First-principles data

FrNaCdS2 [#119] was studied in r2SCAN+rVV10, where its electron effective mass mn* (density of states) equals 0.24 m_e, its conduction band effective density of states Nc at 300 K equals 2.9e+18 cm^-3, its energy offset of the second conduction band from the first equals 1.92 eV, its valence-band hole effective mass equals 1.4 m_e, its density of states effective mass of holes equals 1.6 m_e and its VB effective density of states at 300 K equals 5.2e+19 cm^-3.